monoclinic HgZnSeTe in No. 9
functional: GGA-PBEsol
calculated band gap: 0.00 eV

MgHg3Se4 in Fmm2
functional: GW (G₀W₀@HSE06)
calculated band gap: 0.71 eV

tetragonal ZrPd8 in No. 139
functional: GFN1-xTB (tight binding)
elastic constant C44: 49.59 GPa
Poisson's ratio (Hill average): 0.372
longitudinal speed of sound in a polycrystal: 4.222 km/s
transverse speed of sound in a polycrystal: 1.907 km/s
elastic Debye temperature: 251.1 K

Ni2In-type barium difluoride, external pressure of 4 GPa
functional: HSE06+BSE
reflectance at 589 nm: 7.106 %
refractive index at 589 nm: 1.727
refractive index at 193 nm: 2.049
extinction coefficient at 193 nm: 0.000
measured: BaF2 (Fm-3m) at ambient pressure: refractive index 1.475 (at 589 nm, 298 K)

rhombohedral Ga2B2P3Sb in No. 160, in the Al2B2P3Sb lattice
functional: r²SCAN
mean distance to the nearest neighbour: 2.127 Å
mean distance from the Ga site to its first shell of neighbours: 2.308 Å

CrCo3Te4 in P-43m
functional: r²SCAN
remark: doubtful
formation energy: 0.01 eV/atom

trigonal Hf3SSeTe4 in No. 156, external pressure of 4 GPa
functional: rev-vdW-DF2
calculated band gap: 0.00 eV

Mo3NbC2N2 in R-3m
functional: optPBE-vdW
volume: 10.7 Å³/atom